DFT results

| Crystal | Space group | observed | Functional | Result |
|---|---|---|---|---|
| In1 Na1 O8 W2 | P2/c, monoclinic | - | HSE06 | ε_inf 3.81; index of refraction (n) 1.95; linear birefringence 0.209; below-bandgap Fresnel reflectance 0.104; optical polarizability 17.1 Å³ per formula unit |
| C₆H₁₂Li₂O₁₂S₂ | P1̄, triclinic | - | r²SCAN and r²SCAN+rVV10 | ε_inf 2.68; ε_ionic 2.27; index of refraction (n) 1.64; linear birefringence 0.241; below-bandgap Fresnel reflectance 0.058; optical polarizability 25.7 Å³ per formula unit |
| Li3In2(PO4)3 | R-3 | - | HSE06 | ε_inf 2.58; index of refraction (n) 1.61; linear birefringence 0.011; below-bandgap Fresnel reflectance 0.054; optical polarizability 20.2 Å³ per formula unit |
| Ca1 F5 Sc1 | Immm, orthorhombic | - | HSE06 | ε_inf 1.99; index of refraction (n) 1.41; linear birefringence 0.030; below-bandgap Fresnel reflectance 0.029; optical polarizability 6.61 Å³ per formula unit |
| Bi1 Sb3 Te6 | Cm, monoclinic | - | r²SCAN and r²SCAN+rVV10 | ε_inf 33.2; ε_ionic 88.8; index of refraction (n) 5.77; linear birefringence 1.407; below-bandgap Fresnel reflectance 0.496; optical polarizability 73.0 Å³ per formula unit |
| CuPdO2 | Pmna | - | r²SCAN and HSE06 | ε_inf 6.35; ε_ionic 2.65; index of refraction (n) 2.52; linear birefringence 0.229; below-bandgap Fresnel reflectance 0.186; optical polarizability 7.07 Å³ per formula unit |
| rhombohedral Ca₃SiO₅ | R3m, rhombohedral | refractive index = 1.723 (hatrurite, at 589 nm, in the basal plane), size of the birefringence = 0.006 (hatrurite, at 589 nm, approximate value, natural mineral) | HSE06 | ε_inf 2.94; index of refraction (n) 1.71; linear birefringence 0.011; below-bandgap Fresnel reflectance 0.069; optical polarizability 11.3 Å³ per formula unit |
| Ca1 Fe1 La1 O6 W1 | P1, triclinic | - | HSE06 | ε_inf 4.82; index of refraction (n) 2.20; linear birefringence 0.029; below-bandgap Fresnel reflectance 0.140; optical polarizability 16.7 Å³ per formula unit |